formula	symmetry	case	method	remark	result
cubic CdS	F-43m	Sn-on-S substitution	r2SCAN with HSE06 band edges	an unsure finite-size correction	transition level ε(4+/+) measured from the VBM 0.78 eV; transition level ε(4+/+) measured down from the CBM 1.33 eV
low-density amorphous InGaZnO4 (5.24 g/cm³)	-	O atom (neighbours In at 2.06 Å (which has 5 O), In at 2.06 Å (6 O), In at 2.14 Å (5 O), In at 2.64 Å (6 O)), melt-quench model no. 3, without defects, 1 eV smearing, energy calibration from the experimental ZnO peak position	LAK with a full core hole on r2SCAN geometries	such values missed their lab check; a learned potential made the glass	X-ray absorption onset E_onset at the O K edge (0.25 Mb criterion) 531.45 eV; absorption-weighted mean photon energy ⟨E⟩ at the O K edge from 528 to 548 eV 538.36 eV; O K-edge XANES peak energy (peak 1 of 3) 532.8 eV; position of the 2nd of 3 oxygen K-edge absorption peaks 539.0 eV; energy of the 3rd of 3 absorption maxima at the oxygen K edge 544.3 eV
bare C54-TiSi2(001)	-	surface Ti atom (bonded to 8 Si, and to Cl of the adsorbate; level with the adsorbate-free surface's top heavy atom) beside intact adsorbed HCl, coverage 0.64 per nm²	r2SCAN on r2SCAN+rVV10 geometries	the thin slab distorts; the surface is metastable, as it has a lower form; at best metastable, as a reacted form is lower	initial-state Bader charge of Ti (no core hole) 1.26 e; Ti Bader charge (core-hole state, incl. hole charge) 0.86 e
zinc-blende SiC	-	P interstitial defect	r2SCAN meta-GGA	the guest may have taken a host atom's site	shortest P–C bond length, q = +5 1.75 angstrom; shortest P–C bond length, q = +3 1.78 angstrom
single gas-phase pair of neutral O and S atoms	-	lowest electronic state found, unrestricted calculation	scalar-relativistic r2SCAN	-	2M_S at R = 0.35 Å 0.00; 2M_S at R = 0.4 Å 0.00; 2M_S at R = 0.45 Å 0.00; 2M_S at R = 0.5 Å 0.00; 2M_S at R = 0.6 Å 2; 2M_S at R = 0.7 Å 2
hydrogenated amorphous silicon carbonitride (SiCN:H) with 21% H (modelled as Si46N32C26H28)	-	one NO molecule, at one cell's lowest site, centred 2.41 Å from the nearest atom of the undisturbed glass, closest contact N to H 2.19 Å, at rest	r2SCAN+rVV10	the glass is a bond-switching model; the search can miss sites where the gas takes an electron or reacts; for the intact gas, which may also react with the glass	net molecular charge (Bader) -0.05 e; fraction of the free-molecule spin retained on the molecule 0.97; intramolecular bond length 1.167 angstrom; maximum displacement d_max of any glass atom 0.12 angstrom; energy cost of deforming the glass 0.01 eV
Cu2O(100) with 5.6 bridging OH per nm² (a model of copper's native oxide)	-	reaction O-H* + MoCl5 → O-MoCl4* + HCl at a full inhibitor layer of (dimethylamino)trimethylsilane (bound by SiMe3(NMe2) + H* → SiC3H9* + C2H7N; 2.8 per nm²), 1.43 nm² cell, gas at 10 Pa	transition-state theory on r2SCAN+rVV10	not checked against measurements; an unconfirmed saddle; its electronic state is in doubt; the adsorbed precursor is ionized, so this holds only at about one per cell; with estimated vibrations	Arrhenius activation energy of the reaction from the adsorbed state at 400 °C 1.92 eV; base-10 logarithm of the Arrhenius A factor for reaction from the adsorbed precursor state in s⁻¹ at 400 °C 12.7; decadic logarithm of the rate coefficient in s⁻¹ for reaction out of the adsorbed state at 400 °C -1.7
Al(CH3)2Cl + HI → Al(CH3)ClI + CH4 TS (protolysis, gas phase)	-	along the singlet reaction coordinate	ωB97X-D3(BJ)	-	modulus of the imaginary frequency ω‡ 671 cm⁻¹; r(Al–H) for the extra bond linking the two reactants 1.93 angstrom; Mayer bond order (MBO) of the additional Al–H bond linking the reactants 0.13; Hirshfeld charge of the first reactant fragment -0.08 e
amorphous In-Ga-Zn oxide (In:Ga:Zn = 1:1:2)	-	O atom (bonded to 1 In, 1 Ga and 2 Zn at 1.96 to 2.28 Å), defect-free, quenched sample 6	HSE06 on r2SCAN geometries	such values missed their lab check; a learned potential made the glass	C_Q (e²qQ/h) of ¹⁷O -2.75 MHz
MnP-type NiSi with B substituted on Si sites at the (110) twin boundary	-	most stable site, solute coverage of 1 atom per 0.68 nm²	r2SCAN meta-GGA	-	nearest Ni neighbor distance of the B solute 2.17 angstrom; nearest Si neighbor distance of the B solute 2.35 angstrom; B solute charge from Bader analysis -0.27 e; B solute Voronoi volume 10.6 Å³
bridged organosilica glass (SiCOH) with 25% CH2 and 75% O bridges (simulated as Si32C16O48H32)	-	reaction Si-O + H2O → Si-OH + H-O of one molecule with one Si-O bond, attack at the Si of one SiO3C1 unit, 1.63 Å bond picked for low saddle-point energy, leaving O shared by 2 Si with a bridging angle of 138°	r2SCAN+rVV10	the glass is a bond-switching model; the highest of 2 saddles; rough, as the saddle's unstable mode wasn't resolved	ZPE correction to the barrier measured from the separated reactants (free gas and empty glass) 0.07 eV
gas-phase reaction Al(CH3CH(CH2)CH3)2I → Al(CH3CH(CH2)CH3)2 + I	-	-	r2SCAN+rVV10//PBE0-D3(BJ)	not checked against measurements	ΔH_rxn at 298 K 358.6 kJ/mol
gas-phase dissociation AlHPh → AlPh + H	-	-	ωB97M-V//ωB97X-D3(BJ)	not checked against measurements	bond strength (BDE, 0 K) 1.83 eV
Ga-Zn-O in the amorphous phase (Ga:Zn at. ratio 1:2)	-	O atom (bonded to 1 Ga and 3 Zn; 3.85 Å from the defect) at interstitial H (charge -1; as H on metal; nearest metals Zn at 1.7 Å, Zn at 1.7 Å, Zn at 2.6 Å, Ga at 2.6 Å and Zn at 3.4 Å)	LAK on r2SCAN geometries	such values missed their lab check; a learned potential made the glass; usually not the lowest form at this charge; the sign means little, as η is near 1	C_Q (e²qQ/h) of ¹⁷O -3.61 MHz
OH-terminated α-cristobalite SiO2(101) (single silanols, 4.9 OH/nm²)	-	butanethiol adsorbed, cell footprint 1.63 nm², gas pressure set to 10 Pa	transition-state theory on rev-vdW-DF2//r2SCAN+rVV10	not checked against measurements	common logarithm of the fraction of sites occupied by the intact molecule at equilibrium at 250 °C, disregarding reactions -8.0
isolated slab with 2 metal-atom layers built from bulk Fm-3m HfO2 in the (100) orientation	-	bare slab, symmetry preserved	r2SCAN+rVV10	this method missed its lab check; keeps its phase only while its symmetry is held	cation interlayer relaxation Δd_1,2 vs. bulk (counted from the surface inward, top and bottom averaged) 0.2 %
a-Si3N4 slab terminated by NH2 (4.3 nm⁻²) and NH (4.3 nm⁻²)	-	tetrakis(dimethylamido)hafnium adsorbed, surface cell area 1.16 nm²	transition-state theory on ωB97M-V//r2SCAN+rVV10	not checked against measurements; one patch of a glass that a learned potential made; the adsorbed molecule has a nearly broken bond; the slab has a lower form	Arrhenius desorption activation energy of the intact molecule at 250 °C 1.31 eV; log10 of the rate coefficient for molecular desorption in s⁻¹ at 150 °C 7.9; log10 of the rate coefficient for molecular desorption in s⁻¹ at 250 °C 10.9; log10 of the rate coefficient for molecular desorption in s⁻¹ at 350 °C 13.0
Ru (0001), bare	-	reaction Hf(NMe2)4 → C8H23HfN4* + H* (by C-H scission; Hf(NMe2)4 = tetrakis(dimethylamido)hafnium) at a full inhibitor layer of iodoethane (bound by EtI → C2H4* + I* + ½ H2; 2.5 per nm²), less one molecule per cell,, surface cell area 1.57 nm²	r2SCAN+rVV10	the inhibitors move aside, over an unknown barrier	reacting C-H distance at the transition state 1.59 angstrom; reacting H-Ru distance at the transition state 1.74 angstrom; reacting C-Ru distance at the transition state 2.42 angstrom
reaction Ru(CO)3(PH3)(g) → Ru(CO)2(PH3)(g) + CO(g)	-	-	PBE0-D3(BJ)//ωB97X-D3(BJ)	not checked against measurements	bond strength (BDE, 0 K) 1.95 eV
gas-phase dissociative ionization e⁻ + As(OMe)2 → As(OMe)⁺ + OCH3 + 2 e⁻	-	-	PBE0-D3(BJ)//ωB97X-D3(BJ)	not checked against measurements	thermodynamic threshold (T = 0 K) 10.94 eV
H2O2 adsorbed on fluorinated α-Al2O3(0001), with 15.3 bridging F per nm²	-	coverage 0.73 per nm², intact	RPBE-D3//r2SCAN+rVV10	not checked against measurements	adsorption energy (negative if bound) -0.17 eV
Si–H bond rupture in aqueous medium with F⁻ as the etching species (SiGe represented by the cluster Si(GeH3)3–H)	-	1 M etchant, 3 more waters treated explicitly, associative channel	ωB97M-V/C-PCM//B3LYP-D4	this method missed its lab check; the change with temperature is unreliable	log10 of the Eyring rate constant per bond (s⁻¹) at 80 °C and 1 M etchant -7.1
missing oxygen atom in amorphous In-Ga-Zn oxide with In, Ga and Zn in the atomic ratio 1:2:1	-	171-atom supercell, sample 2, EF at the CBM, referenced to ½O2	HISS	a learned potential made the glass; not checked against measurements	formation energy at the most stable site in charge state 0 2.88 eV
gaseous Sn(allyl)2	-	name: bis(allyl)tin	binary-encounter-Bethe (BEB) theory on Hartree-Fock orbitals with an ωB97M-V threshold	not checked against measurements	50 eV total electron ionisation (EI) cross-section 18.9 Å²; 70 eV total electron ionisation (EI) cross-section 19.4 Å²; 100 eV total electron ionisation (EI) cross-section 18.4 Å²; 200 eV total electron ionisation (EI) cross-section 14.1 Å²; 500 eV total electron ionisation (EI) cross-section 8.07 Å²; 1000 eV total electron ionisation (EI) cross-section 4.84 Å²